Computed values

gaseous ZnMeCl⁺, doublet, cation of: chloro(methyl)zinc
functional: ωB97X-D3(BJ)
zero-point energy: 0.922 eV
lowest harmonic wavenumber: 57 cm-1
highest harmonic wavenumber: 3219 cm-1

on-surface decomposition Ni(CH3C(O)CHC(CH2)O)* → Ni* + CH3C(O)CHC(CH2)O* over Ni/Si-terminated NiSi(111)
functional: harmonic transition-state theory on rev-vdW-DF2
remark: this method missed its lab check on barriers
log10 of the forward rate constant in s⁻¹ (200 °C): 4.6
log10 of the forward rate constant in s⁻¹ (300 °C): 6.0
log10 of the forward rate constant in s⁻¹ (400 °C): 7.0
log10 of the backward rate constant in s⁻¹ (300 °C, per site at unit coverages): 2.3

aqueous conversion of [WO(C3H4O3)(OH)2(H2O)] (distorted octahedral, singlet, ligand bound by 1 alcohol O and 1 carboxyl O) to [WO(C3H4O3)(OH)2] (square pyramidal, singlet, ligand bound by 1 alcohol O and 1 carboxyl O), balanced by liquid water; ligand, in any protonation state: L-lactate
functional: LC-ωPBE-D3(BJ)/SMD//B3LYP-D4 with no outer waters
remark: not checked against measurements
standard Gibbs energy change at 25 °C: 11.1 kJ/mol

gas-phase insertion reaction of SiH2 with ZnCl2 giving Zn(SiH2Cl)Cl
functional: ωB97X-D3(BJ)
Hirshfeld charge on the Zn in the product: 0.43 e
Hirshfeld charge on the Si in the product: 0.17 e

β-Ga2O3 (space group C2/m) doped with 1.6×10²¹ cm⁻³ Ti (4.17% substitution on the Ga sublattice), r2SCAN cell dimensions of the dopant-free crystal, periodic neutral dopants on 6-coordinate sites with O ligands, local point group m, spin-orbit effects excluded
functional: TASK on r²SCAN geometries
remark: not checked against measurements; other states lie between the host-like edges
calculated gap between the doped cell's filled and empty bands (at the sampled k-points): 0.237 eV

Si–Si backbond rupture by HF2⁻ in an aqueous medium at a Si(100) site modeled as Si(OH)2-Si on an edge of a Si10 cage with H termination, associative pathway, 3 additional explicit waters, etchant concentration 1 mol/L
functional: PBE0-D3(BJ)/SMD//B3LYP-D4
remark: this method missed its lab check
Gibbs energy of the product complex relative to the separated reactants (25 °C): -56.7 kJ/mol

clean Si-Co-Si trilayer-terminated CoSi2(111) with adsorbed CHF3, molecularly adsorbed at 0.91 per nm²
functional: vdW-DF2
remark: not checked against measurements
adsorption energy (negative if bound): -0.17 eV

cubic diamond (C), chlorine at a substitutional site
functional: r²SCAN with HSE06 band edges
remark: a charge may not be stable
lowest stable charge: -2 e

CH3CH adsorbed on the Ru (10-15) facet
functional: optB88-vdW//rev-vdW-DF2
remark: the same calculation in rev-vdW-DF2 missed its lab check
formation energy (against CH4(g) and H2(g)): 0.89 eV

Ni3Sn (#59), with b the longer of the a and b axes
functional: DFT-PBEsol
remark: not checked against measurements
ballistic conductance per area (across the (111) plane): 0.757 ×10¹⁵ S/m²
ballistic conductance per area (mean over all planes): 0.745 ×10¹⁵ S/m²

CH3-functionalized a-SiO2 with 4.1 Si-CH3 sites per nm², surface Si atom (bonded to 2 O and C, and to O of the adsorbate; 1.9 Å below the adsorbate-free surface's top heavy atom) beside reacted OH (bonded to the surface, from which CH3 came loose), surface concentration Γ = 0.69 nm⁻²
functional: r²SCAN on r²SCAN+rVV10 geometries
remark: one small patch, and a learned potential made the glass; other products may be lower
Bader charge of Si (ground state): 3.11 e
Bader charge of Si (with the core hole, counting its charge): 3.03 e

InGaZnO4 (P2/m), Zn on Ga's site next to Zn on Ga's site, with its cations ordered, in its lowest form at each charge
functional: DFT-HSE06
remark: its two charges lie on unlike sites or axes; not checked against measurements
transition level above valence band (0/-1): 0.76 eV
pressure coefficient of the transition level's height above the valence band (0/-1): -12 meV/GPa
pressure coefficient of the transition level's depth below the conduction band (0/-1): 35 meV/GPa